| Formula | Symmetry | Method | Remark | Formation energy [eV per atom] |
|---|---|---|---|---|
| Cu3Nb2S8 | P-3m1 | r²SCAN+rVV10 | - | -0.59 |
| orthorhombic Nb3AlN | Cmcm | r2SCAN | - | -0.76 |
| rhombohedral Hg5Zn2Se3Te4 | R3m | LDA | doubtful: it includes the strain energy of another functional's geometry | -0.19 |
| BeZnSi2As4 | I-42m | PBEsol | - | -0.16 |
| orthorhombic CoGe2 (cobalt digermanide) | Cmce | HSE06 | - | 0.04 |
| tetragonal YCuZnIn2 | I4mm | r2SCAN | - | -0.37 |
| orthorhombic Cr2Au5Si | Pbam | HSE06 | not the ground state; doubtful: it includes the strain energy of another functional's geometry | -0.03 |
| orthorhombic Cd2Pb2SSe2Te | Amm2 | PBEsol | - | -0.35 |
| inverse Heusler Fe2CoSi | F-43m | r2SCAN | - | -0.32 |
| Ni12AlBi3 | P4/mmm | SevenNet-0 (machine-learned potential) | - | -0.03 |
| Al2S2Se | I41md | HSE06 | doubtful: it includes the strain energy of another functional's geometry | -1.13 |
| orthorhombic La2Mn2O5 | Pbam | PBEsol | - | -2.57 |
| tetragonal Mn4IrRhSi2 | P-4m2 | PET-OMat-S (machine-learned potential) | - | -0.44 |
| orthorhombic AgAlSTe | I212121 | PET-OMat-S (machine-learned potential) | - | -0.53 |
| tetragonal MnCoSn | I4mm | PBEsol | - | 0.13 |
| monoclinic Ag2HgSnSTe3 | Cc | PBEsol | - | -0.12 |
| trigonal HfZr3Ti3In | P3m1 | PET-MAD-S 1.6 (machine-learned potential) | - | -0.05 |
| monoclinic NaBiZr2O6 | C2/m | r2SCAN | - | -2.67 |
| tetragonal Hf2ZrSiO8 | P-42m | r2SCAN | - | -3.63 |
| tetragonal KAlTe2 | I4/mcm | PBEsol+D3 | doubtful: it includes the strain energy of another functional's geometry | -0.78 |
| tetragonal Ba2FePbS6 | P4/mmm | HSE06 | doubtful: it includes the strain energy of another functional's geometry | -0.85 |
| tetragonal InAlPAs | I41md | MS-PBEl | - | -0.10 |
| TiNbBi | P4/nmm | HSE06 | - | -0.09 |
| cubic TaGe | F-43m | mBEEF | - | 1.16 |